{"formula": "Sc4InGaO", "sg": "Cmcm", "xc": "r²SCAN", "reflectance (450 nm) [%]": 43, "reflectance (550 nm) [%]": 46, "reflectance (633 nm) [%]": 51, "reflectance (650 nm) [%]": 51}
{"formula": "Ca1 Ni2 Rh3", "sg": "#191", "xc": "r²SCAN", "calculated band gap [eV]": 0.0}
{"formula": "MgZr4SnC2", "sg": "P-6m2", "xc": "r²SCAN", "reflectance (450 nm) [%]": 40, "reflectance (550 nm) [%]": 45, "reflectance (633 nm) [%]": 50, "reflectance (650 nm) [%]": 52}
{"formula": "Cu1 Pd6 Se2", "sg": "#69", "xc": "r²SCAN", "width of hyperbolic range [eV]": 0.00, "mean interband ε2 from 800 to 2500 nm": 44}
{"formula": "C1 P1 Sc4 Se2", "sg": "#10", "xc": "r²SCAN", "electrons per atom (filled shells, Sc 3d)": 1.8, "band centre from the Fermi level (filled shells, Sc 3d) [eV]": -3.26, "electrons per atom (filled shells, C 2p)": 3.5, "band centre from the Fermi level (filled shells, C 2p) [eV]": -2.37, "electrons per atom (filled shells, P 3p)": 4.1, "band centre from the Fermi level (filled shells, P 3p) [eV]": -3.42}
{"formula": "O7 Se1 Te2", "sg": "#31", "xc": "r²SCAN+rVV10", "electrons per atom (filled shells, O 2p)": 4.9, "band centre from the valence band top (filled shells, O 2p) [eV]": -3.05}
{"formula": "B2 Fe4 Mn1 P1", "sg": "#140", "xc": "r²SCAN", "site moments (Mn) [μB]": 2.69, "site moments (Fe) [μB]": 2.19, "site moments (B) [μB]": -0.10, "site moments (P) [μB]": -0.07}
{"formula": "Pd4 Sb3 Sn1 Sr2", "sg": "#115", "xc": "r²SCAN", "absorption of a small sphere in water (400 to 700 nm) [μm²/μm³]": 32, "absorption of a small sphere in water (700 to 1350 nm) [μm²/μm³]": 6.4}
{"formula": "Rh4 Sb3 Sn1", "sg": "#6", "xc": "r²SCAN", "mean Bader charge (Rh) [e]": -0.53, "mean Bader charge (Sn) [e]": 0.68, "mean Bader charge (Sb) [e]": 0.48}
{"formula": "Cu3AsS4", "sg": "I-42m", "xc": "r²SCAN", "elastic constant (C11) [GPa]": 112, "elastic constant (C12) [GPa]": 66.7, "elastic constant (C13) [GPa]": 67.9, "elastic constant (C33) [GPa]": 110, "elastic constant (C44) [GPa]": 49.4, "elastic constant (C66) [GPa]": 49.6}
{"formula": "Er1 I6 In1 Rb2", "sg": "#148", "xc": "r²SCAN+rVV10", "nearest neighbours (Er–I) [Å]": 2.99, "nearest neighbours (In–I) [Å]": 3.37, "nearest neighbours (Rb–I) [Å]": 3.64}
{"formula": "SrLa3Cu4O10", "sg": "Pm", "xc": "r²SCAN", "shear modulus [GPa]": 65.5, "Young's modulus [GPa]": 169, "Poisson ratio": 0.29, "density [g/cm³]": 6.86, "hydrostatic bulk modulus [GPa]": 131, "universal anisotropy index": 0.44}
{"formula": "Au1 Rh2 Si4", "sg": "#166", "xc": "r²SCAN", "reflectance (450 nm) [%]": 44, "reflectance (550 nm) [%]": 43, "reflectance (633 nm) [%]": 47, "reflectance (650 nm) [%]": 48}
{"formula": "Cu1 Ni1 Y2", "sg": "#38", "xc": "r²SCAN", "unscreened plasma energy of free electrons [eV]": 4.02, "least unscreened plasma energy over polarisations [eV]": 3.09, "lowest plasmon [eV]": 6.42, "plasmonic quality −ε1/ε2 at 633 nm": 0.27, "sunlight absorbed by an opaque piece [%]": 38, "daylight through a 10 nm film [%]": 29}
{"formula": "Ag1 Ga3 Sr4", "sg": "#25", "xc": "r²SCAN", "field gradient Vzz (Ag) [×10²¹ V/m²]": -9.79, "field gradient's asymmetry (Ag)": 0.40}
{"formula": "Ag1 Bi1 Yb1", "sg": "#186", "xc": "r²SCAN+rVV10", "resistivity times mean free path along worst axis [×10⁻¹⁶ Ω m²]": 119}